According to r2SCAN, a Pb-on-Si substitution (PbSi) (4-fold site) in La2TiRh4Si3 in C222, No. 21 (substituted fraction x = 1/9) has a mean density of states in a window of roughly ±0.4 eV centred on EF of 0.646 states/eV per atom.
According to HSE06+D3(BJ), Hf6Ti6TeS11Se12 in P31m, No. 157 has a calculated widest band gap in the vicinity of the Fermi level of 0.485 eV and a calculated gap between the highest occupied and lowest unoccupied levels of 0.485 eV.
According to r²SCAN+SOC, a (100)-oriented YPd2Ge2 surface in I4/mmm, No. 139 (4.2 Å thick layer) (remark: doubtful) has a mean density of states in a window of roughly ±0.2 eV centred on EF of 0.611 states/eV per atom.
At the HSE06 level, a neutral vacancy on the Sr sublattice (VSr) in SrZnOTe in P63mc, No. 186 (relative to the pure elements, supercell of 32 atoms) (remark: doubtful: it includes the strain energy of another functional's geometry) shows an E_form of 7.72 eV.
At the r2SCAN level, a neutral Co-on-Mn antisite defect (CoMn) in Mn2CoAl3 in P4/mmm, No. 123 (relative to the pure elements, supercell of 24 atoms) shows an E_form of 0.12 eV.
According to PBEsol, a (110)-oriented Ta3Ag2 surface in I4/mmm, No. 139 (7.1 Å thick layer) has a surface energy σ of 2.10 J m-2.
According to r2SCAN, SrSnS2 in Pmn21 has a CBM effective mass of 0.22 mₑ.
At the PBEsol level, AuCu7Sn8 in P-3m1, No. 164 shows a mean density of states in a window of roughly ±0.4 eV centred on EF of 0.331 states/eV per atom.
At the MVS level, a (110)-oriented CaYS2 surface in P4/mmm, No. 123 (5.5 Å thick layer) shows a mean density of states in a window of roughly ±0.2 eV centred on EF of 0.332 states/eV per atom.
At the rev-vdW-DF2 level, a neutral vacancy on the In sublattice (VIn) in PdCu2In in P4/mmm, No. 123 (32-site supercell) shows a mean density of states in a window of roughly ±0.4 eV centred on EF of 0.336 states/eV per atom.
According to PBEsol, a (100)-oriented CeTiGe surface in P4/nmm, No. 129 (10.0 Å thick layer) has a mean density of states in a window of roughly ±0.2 eV centred on EF of 2.551 states/eV per atom, a spin polarisation near the Fermi level of 49.15 % and a maximum local spin moment of 0.902 μB.
At the r²SCAN+D3(BJ) level, V2AlN in P63/mmc, No. 194 shows a mean density of states in a window of roughly ±0.2 eV centred on EF of 0.615 states/eV per atom.
At the HSE06 level, a (110)-oriented Au4Sn2Bi3 surface in C2/m, No. 12 (7.9 Å thick layer) (remark: doubtful: it includes the strain energy of another functional's geometry) shows a surface energy σ of 0.36 J m-2.
At the PBEsol level, Na2LaRuO6 in I4/mmm, No. 139 shows a V/N of 14.7 A^3/atom.
At the r2SCAN level, Ag2SiSSe2 in Cmc21, No. 36 shows a calculated bandgap energy of 1.16 eV.
According to LDA, the (100) surface of Hg5SeTe4 in I-4 (5.1 Å film) has a VBM depth below vacuum of 5.28 eV.